Calculated properties

Calculations on a neutral Al-on-Cr antisite defect (Al(Cr)) in rhombohedral V3Cr2Al2 (space group R-3m, #166) (supercell of 28 atoms) with GAM (remark: doubtful) yield a density of states within about 0.4 eV of the Fermi energy of 0.820 states/eV per atom, an electron spin polarization in an energy window around EF of 9.04 %, a total spin magnetic moment of the cell of 3.787 μ_B and a largest atomic spin magnetic moment of 1.856 μ_B.